Relaxed structures from a DFT study of the reaction SiH2I2* → SiH2I* + I* on Si-terminated C54-TiSi2(111) precovered with 10.3 CH3 per nm²

They can include metastable forms and reference structures, such as a clean host or a free molecule. Learned potentials proposed many of the starting structures, and made any amorphous part.

A slab (C14H42Si48Ti24), relaxed in rev-vdW-DF2 with the first 30 atoms held:
128
Lattice="11.8869 0 0 -3.2621 11.4608 0 0 0 27.5" pbc="T T F"
Si 0.07 2.651 6
Si 6.014 2.651 6
Si 2.945 6.471 6
Si 8.889 6.471 6
Si -0.123 10.292 6
Si 5.82 10.292 6
Si 3.042 1.896 6.934
Si 8.986 1.896 6.934
Si -0.026 5.716 6.934
Si 5.917 5.716 6.934
Si 2.849 9.536 6.934
Si 8.792 9.536 6.934
Ti 5.072 0.384 7.256
Ti 11.016 0.384 7.256
Ti 2.004 4.204 7.256
Ti 7.947 4.204 7.256
Ti -1.065 8.024 7.256
Ti 4.879 8.024 7.256
Ti -0.968 3.448 8.19
Ti 4.975 3.448 8.19
Ti 1.907 7.269 8.19
Ti 7.85 7.269 8.19
Ti -1.162 11.089 8.19
Ti 4.782 11.089 8.19
Si 1.062 1.936 8.512
Si 7.005 1.936 8.512
Si 3.937 5.757 8.512
Si 9.88 5.757 8.512
Si 0.868 9.577 8.512
Si 6.812 9.577 8.512
Si 4.028 1.221 9.407
Si 3.768 8.822 9.436
Si -2.173 8.864 9.443
Si 9.936 1.237 9.482
Si 0.965 5.034 9.472
Si 6.927 5 9.468
Si 2.919 3.418 9.669
Si 5.785 7.233 9.654
Si -0.167 7.25 9.701
Si 2.701 11.066 9.674
Si 8.63 11.127 9.722
Si 8.957 3.463 9.835
Si 6.034 2.751 10.539
Si -0.225 10.329 10.468
Si 5.659 10.299 10.516
Si 2.842 6.499 10.7
Si -0.034 2.639 10.768
Si 8.793 6.559 10.794
Ti 7.672 8.838 11.044
Ti 2.098 1.149 11.08
Ti 7.858 1.074 11.056
Ti 4.853 4.914 11.052
Ti -1.034 5.082 11.133
Ti 1.712 8.795 11.095
Ti 1.976 4.276 11.83
Ti 4.787 8.016 11.788
Ti -1.19 8.171 11.829
Ti 5.044 0.376 11.865
Ti 10.694 0.395 11.903
Si 3.994 2.665 12.059
Ti 8.047 4.178 12.059
Si 6.741 6.418 12.181
Si -2.369 10.478 12.24
Si 3.68 10.235 12.307
Si 0.795 6.496 12.697
Si 10.69 3.145 12.855
Si 0 10.257 12.943
H 1.724 1.539 13.039
Si 6.299 2.447 13.047
Si 6.084 9.895 13.039
C 2.397 2.427 13.215
Si 8.86 1.817 13.302
Si 10.006 5.967 13.389
H 3.417 7.963 13.414
H 1.724 3.262 13.546
Si 3.28 5.447 13.613
H -1.976 8.707 13.59
H 5.028 7.251 13.933
H 8.394 7.904 13.905
H 11.193 0.338 13.96
C 7.01 5.655 13.963
C 3.925 7.182 14.036
C 9.478 7.748 13.973
C 2.975 10.745 14.042
C -3.027 11.167 13.963
H 2.924 2.17 14.148
H 7.578 4.682 14.067
H 2.113 11.453 14.062
H 6.004 5.382 14.309
H 1.001 0.32 14.451
H 0.381 2.206 14.62
C -0.255 3.092 14.554
C 0.806 7.05 14.588
H 2.631 9.836 14.556
H 8.611 10.327 14.626
H 3.761 11.221 14.633
H 0.362 3.985 14.725
H 7.462 6.328 14.701
H 1.65 7.73 14.76
H -0.091 7.614 14.866
C -0.096 10.453 14.884
C 5.965 2.505 14.957
H -2.11 7.78 15.032
C 6.132 9.572 14.955
H 4.888 2.67 15.095
H 3.719 7.481 15.075
H 3.206 0.05 15.192
C 8.899 1.504 15.206
C 9.89 5.318 15.219
H 6.668 8.629 15.152
H 9.489 4.302 15.279
H 0.903 6.202 15.284
H 5.11 9.457 15.345
H -1.019 10.01 15.285
H 10.919 3.02 15.379
C 3.368 4.742 15.401
H 0.752 9.938 15.352
H 8.2 0.731 15.546
H 9.905 1.17 15.495
H 6.22 1.565 15.459
H 6.5 3.321 15.465
H 6.628 10.37 15.524
H 2.995 3.721 15.551
H -1.031 5.344 15.739
H 8.673 2.42 15.771
H 4.391 4.8 15.806
H 9.205 5.976 15.769
H 2.75 5.415 16.02
